{"formula": "selenium diffusion along the Σ5 (310)[001] symmetric tilt grain boundary in fcc silver", "xc": "GGA-PBEsol", "remark": "the same calculation in r2SCAN missed its lab check", "activation energy including any defect formation (along [1-30]) [eV]": 0.92}